## BaO [P63/mmc], (11-20) surface, ending in BaO over BaO
r2SCAN+rVV10 results
depth of empty surface states below the conduction band minimum: 0.42 eV
isotropic surface stress f (tensile positive): 0.9 N/m

## forsterite (Mg2SiO4) [Pnma], (010) surface, ending in half a plane of Mg over O, from the bulk band edges
HSE results
ionization potential: 7.8 eV